Calculated properties

Within HSE06+D3, LuAlCl6 [C2] is found to have a theoretical density of 3.239 g/cc, a mean NN distance of 2.364 Å, an a of 6.372 Å, a lattice parameter b of 11.04 Å, a c of 6.411 Å and an angle between the a and c axes of the conventional cell of 109.4 deg. Within r2SCAN meta-GGA, Rh2Ga2Ge [P-3m1] is found to have a theoretical density of 8.933 g/cc, a mean NN distance of 2.516 Å, an a of 4.134 Å, a c of 5.249 Å and a mean bond length between the Rh site and its 11 nearest neighbours of 2.666 Å. LuAuO2 [R-3m] was studied in r2SCAN meta-GGA, where its theoretical density equals 10.65 g/cc, its mean NN distance equals 2.083 Å, its a equals 3.459 Å, its c equals 18.24 Å and its mean bond length between the Au site and its 2 nearest neighbours equals 2.032 Å. Within HSE06+D3, alpha-elemental nitrogen [Pa-3] is found to have a theoretical density of 1.093 g/cc, a mean NN distance of 1.102 Å and a closest interatomic contact involving nitrogen of 1.102 Å. Experiment gives it a density of 1.026 g/cm³ (solid, solid, low temperature). CoNi3TaGe [P3m1] was studied in DFT (PBEsol), where its theoretical density equals 11.31 g/cc, its mean NN distance equals 2.401 Å, its a equals 4.027 Å, its c equals 5.110 Å and its mean bond length between the Ta site and its 11 nearest neighbours equals 2.616 Å. Within r2SCAN meta-GGA, Pd3Ni3Ag2AuGa6 [R3] is found to have a theoretical density of 9.464 g/cc, a mean NN distance of 2.528 Å, an a of 7.080 Å, a c of 16.08 Å and an average distance from the Ga site to its first coordination shell of 2.655 Å. Fe4Co3Mn [Pmmm] was studied in DFT (PBEsol) (remark: doubtful), where its theoretical density equals 9.167 g/cc, its mean NN distance equals 2.430 Å, its a equals 3.445 Å, its lattice parameter b equals 3.454 Å, its c equals 6.927 Å and its mean bond length between the Co site and its 12 nearest neighbours equals 2.446 Å. Within r2SCAN meta-GGA, Mg2Pb5Se2Te5 [R3m] is found to have a theoretical density of 5.612 g/cc, a mean NN distance of 2.895 Å, an a of 4.457 Å, a c of 97.01 Å and a mean bond length between the Pb site and its 4 nearest neighbours of 3.136 Å.